{"formula": "Sc6PtSe2", "sg": "P-62m", "xc": "r²SCAN", "Sc 3d projected DOS at the Fermi level (states/eV per Sc atom)": 1.28, "Pt 5d projected DOS at the Fermi level (states/eV per Pt atom)": 0.23, "Se 4p projected DOS at the Fermi level (states/eV per Se atom)": 0.044}
{"formula": "orthorhombic HgCs2Cl", "sg": "#63", "xc": "r²SCAN+rVV10", "Hg 5d projected DOS at the Fermi level (states/eV per Hg atom)": 0.004, "Cl 3p projected DOS at the Fermi level (states/eV per Cl atom)": 0.015}
{"formula": "tetragonal Zn4CuPd3", "sg": "#123", "xc": "r²SCAN", "Pd 4d projected DOS at the Fermi level (states/eV per Pd atom)": 0.16, "Cu 3d projected DOS at the Fermi level (states/eV per Cu atom)": 0.069, "Zn 3d projected DOS at the Fermi level (states/eV per Zn atom)": 0.007}
{"formula": "monoclinic Ga3Cu2Ca2", "sg": "#12", "xc": "r²SCAN", "Ca 3d projected DOS at the Fermi level (states/eV per Ca atom)": 0.38, "Cu 3d projected DOS at the Fermi level (states/eV per Cu atom)": 0.099, "Ga 4s projected DOS at the Fermi level (states/eV per Ga atom)": 0.044, "Ga 4p projected DOS at the Fermi level (states/eV per Ga atom)": 0.37}
{"formula": "trigonal Fe5Ge", "sg": "#164", "xc": "r²SCAN", "Fe 3d projected DOS at the Fermi level (states/eV per Fe atom)": 0.59, "Ge 4s projected DOS at the Fermi level (states/eV per Ge atom)": 0.036, "Ge 4p projected DOS at the Fermi level (states/eV per Ge atom)": 0.23}
{"formula": "Au6Ga2Sb", "sg": "C2/m", "xc": "r²SCAN", "Au 5d projected DOS at the Fermi level (states/eV per Au atom)": 0.093, "Ga 4s projected DOS at the Fermi level (states/eV per Ga atom)": 0.16, "Ga 4p projected DOS at the Fermi level (states/eV per Ga atom)": 0.23, "Sb 5s projected DOS at the Fermi level (states/eV per Sb atom)": 0.058, "Sb 5p projected DOS at the Fermi level (states/eV per Sb atom)": 0.52}
{"formula": "orthorhombic InTi2Sc", "sg": "#63", "xc": "r²SCAN", "Sc 3d projected DOS at the Fermi level (states/eV per Sc atom)": 0.53, "Ti 3d projected DOS at the Fermi level (states/eV per Ti atom)": 0.57, "In 5s projected DOS at the Fermi level (states/eV per In atom)": 0.004, "In 5p projected DOS at the Fermi level (states/eV per In atom)": 0.12}
{"formula": "hexagonal Sn2PtRhMg4", "sg": "#187", "xc": "r²SCAN", "Rh 4d projected DOS at the Fermi level (states/eV per Rh atom)": 0.25, "Pt 5d projected DOS at the Fermi level (states/eV per Pt atom)": 0.10, "Sn 5s projected DOS at the Fermi level (states/eV per Sn atom)": 0.027, "Sn 5p projected DOS at the Fermi level (states/eV per Sn atom)": 0.28}
{"formula": "trigonal Pt7Rh4Ni", "sg": "#164", "xc": "r²SCAN", "Ni 3d projected DOS at the Fermi level (states/eV per Ni atom)": 0.69, "Rh 4d projected DOS at the Fermi level (states/eV per Rh atom)": 1.84, "Pt 5d projected DOS at the Fermi level (states/eV per Pt atom)": 1.16}
{"formula": "trigonal ZnIr2", "sg": "#164", "xc": "r²SCAN", "Ir 5d projected DOS at the Fermi level (states/eV per Ir atom)": 0.86, "Zn 3d projected DOS at the Fermi level (states/eV per Zn atom)": 0.033}
{"formula": "Sc6PtCu2", "sg": "Immm", "xc": "r²SCAN", "Sc 3d projected DOS at the Fermi level (states/eV per Sc atom)": 0.88, "Pt 5d projected DOS at the Fermi level (states/eV per Pt atom)": 0.12, "Cu 3d projected DOS at the Fermi level (states/eV per Cu atom)": 0.085}
{"formula": "tetragonal InRhHf4", "sg": "#123", "xc": "r²SCAN", "Hf 5d projected DOS at the Fermi level (states/eV per Hf atom)": 0.55, "Rh 4d projected DOS at the Fermi level (states/eV per Rh atom)": 0.38, "In 5s projected DOS at the Fermi level (states/eV per In atom)": 0.024, "In 5p projected DOS at the Fermi level (states/eV per In atom)": 0.35}
{"formula": "tetragonal In2Mg2Ca", "sg": "#139", "xc": "r²SCAN", "Ca 3d projected DOS at the Fermi level (states/eV per Ca atom)": 0.38, "In 5s projected DOS at the Fermi level (states/eV per In atom)": 0.025, "In 5p projected DOS at the Fermi level (states/eV per In atom)": 0.72}
{"formula": "tetragonal In4Pd2Rh", "sg": "#139", "xc": "r²SCAN", "Rh 4d projected DOS at the Fermi level (states/eV per Rh atom)": 0.99, "Pd 4d projected DOS at the Fermi level (states/eV per Pd atom)": 0.26, "In 5s projected DOS at the Fermi level (states/eV per In atom)": 0.076, "In 5p projected DOS at the Fermi level (states/eV per In atom)": 0.39}
{"formula": "trigonal Ta6BaCs2O3Br15", "sg": "#163", "xc": "r²SCAN+rVV10", "Ba 5d projected DOS at the Fermi level (states/eV per Ba atom)": 0.063, "Ta 5d projected DOS at the Fermi level (states/eV per Ta atom)": 1.31, "O 2p projected DOS at the Fermi level (states/eV per O atom)": 0.23, "Br 4p projected DOS at the Fermi level (states/eV per Br atom)": 0.095}
{"formula": "cubic Ga12Hf", "sg": "#204", "xc": "r²SCAN", "Hf 5d projected DOS at the Fermi level (states/eV per Hf atom)": 1.20, "Ga 4s projected DOS at the Fermi level (states/eV per Ga atom)": 0.080, "Ga 4p projected DOS at the Fermi level (states/eV per Ga atom)": 0.35}